DFT results

Formula; Space group; System; Theory; Remark; Result; observed
rhombohedral Mo2V2C3 (molybdenum vanadium carbide); R3m, #160; P = 16 GPa; r2SCAN; -; density of states within about 0.2 eV of the Fermi level 0.544 states/eV per atom; -
monoclinic Ga3BN2Sb2; Pm, #6; -; TM; -; density of states within about 0.2 eV of the Fermi level 0.220 states/eV per atom; -
cubic intermetallic HfFeIr6; Fm-3m, #225; -; r2SCAN; not the ground state; "density of states within about 0.2 eV of the Fermi level 0.907 states/eV per atom; spin polarisation near the Fermi level 31.46 %; largest spin moment on one atom 3.366 μB"; -
1T-TiTe2; P-3m1; -; HSE06+D3(BJ); -; "density of states within about 0.2 eV of the Fermi level 0.272 states/eV per atom; mean Fermi velocity 4.681 10⁵ m/s"; -
trigonal Eu2MnH6 (europium manganese hydride); P-3m1, #164; -; TM; -; "density of states within about 0.2 eV of the Fermi level 1.635 states/eV per atom; spin polarisation near the Fermi level 91.61 %; largest spin moment on one atom 6.416 μB"; -
cubic intermetallic Pd3In; Pm-3m, #221; [111] axis strained uniaxially by +1.6%; MS2; -; "density of states within about 0.2 eV of the Fermi level 0.812 states/eV per atom; mean Fermi velocity 3.640 10⁵ m/s; energy relative to the unstrained cell 2.370 meV/atom; uniaxial stress, positive in tension 3.030 GPa"; -
tetragonal Sc4SbTe2Se; I4/mmm, #139; -; SOGGA; -; density of states within about 0.2 eV of the Fermi level 0.562 states/eV per atom; -
rhombohedral ordered GaP0.8As0.2; R-3m, #166; fixed In5P4As cell; r2SCAN+SOC; doubtful; density of states within about 0.2 eV of the Fermi level 0.418 states/eV per atom; -
rhombohedral Sn2Hg2SeTe3; R-3m, #166; fixed Pb2Hg2SeTe3 cell; PBEsol; -; density of states within about 0.2 eV of the Fermi level 0.343 states/eV per atom; -
Sc3RhIr2Ge3; Amm2; -; PBEsol; -; density of states within about 0.2 eV of the Fermi level 0.334 states/eV per atom; -
tetragonal LaRu2GeSi; I4mm, #107; -; PBEsol+SOC; -; density of states within about 0.2 eV of the Fermi level 0.456 states/eV per atom; -
Ge7C; P-43m; -0.8% biaxial strain in the (111) plane; TPSS; -; density of states within about 0.2 eV of the Fermi level 0.080 states/eV per atom; -
CdAu4As2; R-3m; -; MGGAC; -; density of states within about 0.2 eV of the Fermi level 0.192 states/eV per atom; -
CdNi5; P-62m; -; r2SCAN; -; "density of states within about 0.2 eV of the Fermi level 1.302 states/eV per atom; spin polarisation near the Fermi level -73.31 %; largest spin moment on one atom 0.711 μB"; -
cubic TaAs (tantalum arsenide); Fm-3m, #225; -; r2SCAN; -; "density of states within about 0.2 eV of the Fermi level 0.757 states/eV per atom; mean Fermi velocity 6.493 10⁵ m/s; shear modulus (Hill average) 55.92 GPa; Young's modulus (Hill average) 150.9 GPa; elastic constant C11 386.7 GPa; elastic constant C12 57.19 GPa"; -
orthorhombic VTiAs2 (vanadium titanium arsenide); Pmc21, #26; -; optB86b-vdW; -; density of states within about 0.2 eV of the Fermi level 0.893 states/eV per atom; -
YPdGeSi; Cmcm; +1.5% biaxial strain in the (010) plane; MS0; -; density of states within about 0.2 eV of the Fermi level 0.294 states/eV per atom; -
LaAuSbBi; Pmm2; -3% uniaxial strain along [001]; MS2; -; density of states within about 0.2 eV of the Fermi level 0.361 states/eV per atom; -
Cs2NaVI6; P-3m1; -; r2SCAN; -; "density of states within about 0.2 eV of the Fermi level 0.545 states/eV per atom; spin polarisation near the Fermi level 99.96 %; largest spin moment on one atom 2.048 μB"; -
NbMoCr3C2; Cm; +2% uniaxial strain along [001]; r2SCAN; doubtful: the average over energy may be far from the value at the Fermi level itself, and can even change the other way; density of states within about 0.2 eV of the Fermi level 0.608 states/eV per atom; -
cubic intermetallic NbCo4Pt; F-43m, #216; biaxial ε∥ = +1.5%, (001) plane; GAM; -; "density of states within about 0.2 eV of the Fermi level 1.492 states/eV per atom; spin polarisation near the Fermi level -70.94 %; largest spin moment on one atom 1.698 μB"; -
tetragonal intermetallic Ru4Ni5; I4/mmm, #139; -; PBEsol; -; "density of states within about 0.2 eV of the Fermi level 1.489 states/eV per atom; shear modulus (Hill average) 129.3 GPa; Young's modulus (Hill average) 334.8 GPa; elastic constant C11 467.7 GPa; elastic constant C12 130.6 GPa; elastic constant C13 207.5 GPa"; -
GeSi7C2; Imm2; +1.5% shear strain between [010] and [001]; PBEsol; -; "density of states within about 0.2 eV of the Fermi level 0.094 states/eV per atom; energy relative to the unstrained cell 1.105 meV/atom; shear stress 1.518 GPa"; -
WNb2O6; C2; on the lattice of WTi2O6; r2SCAN; -; density of states within about 0.2 eV of the Fermi level 0.609 states/eV per atom; -
rhombohedral intermetallic La4Zn2Mg; R-3m, #166; -; PBEsol; -; density of states within about 0.2 eV of the Fermi level 1.171 states/eV per atom; -
tetragonal UIr2Si2 (uranium iridium silicide); P4/nmm, #129; -; AM05; not the ground state; "density of states within about 0.2 eV of the Fermi level 1.563 states/eV per atom; spin polarisation near the Fermi level 71.24 %; largest spin moment on one atom 1.039 μB"; ordered moment = 0.1 μB (CaBe2Ge2 type, for U, neutron diffraction)
trigonal TiVCSi; P-3m1, #164; [0001] axis strained uniaxially by -0.8%; r2SCAN; -; "density of states within about 0.2 eV of the Fermi level 0.424 states/eV per atom; energy relative to the unstrained cell 0.600 meV/atom; uniaxial stress, positive in tension -2.345 GPa"; -
trigonal W2N (tungsten nitride); P-31m, #162; fixed Cr2N cell; r2SCAN; -; "density of states within about 0.2 eV of the Fermi level 0.376 states/eV per atom; shear modulus (Hill average) 281.4 GPa; Young's modulus (Hill average) 770.2 GPa; elastic constant C11 1312 GPa; elastic constant C12 680.0 GPa; elastic constant C13 910.6 GPa"; W2N (fcc, Fm-3m): Young's modulus = 388 GPa (N-deficient film, residual compressive stress 1.78 GPa)
tetragonal intermetallic FeCoIn; I4mm, #107; -; AM05; -; "density of states within about 0.2 eV of the Fermi level 0.765 states/eV per atom; mean Fermi velocity 3.365 10⁵ m/s; spin polarisation near the Fermi level -49.94 %; largest spin moment on one atom 2.537 μB"; -
monoclinic LaYRu2CSi2; Cm, #8; -; HSE06; -; density of states within about 0.2 eV of the Fermi level 0.267 states/eV per atom; -
PdAu2Zn5; I4/mmm; at 12 GPa; PBEsol; -; density of states within about 0.2 eV of the Fermi level 0.207 states/eV per atom; -
MgCdCo2Ni2In2; P-4m2; at 4 GPa; PBEsol; -; "density of states within about 0.2 eV of the Fermi level 0.638 states/eV per atom; spin polarisation near the Fermi level 8.77 %; largest spin moment on one atom 0.358 μB; magnetocrystalline anisotropy (positive for an easy axis) -0.006 meV/atom; magnetocrystalline anisotropy per volume (positive for an easy axis) -0.070 MJ/m³; orbital moment of the most magnetic element 0.033 μB"; -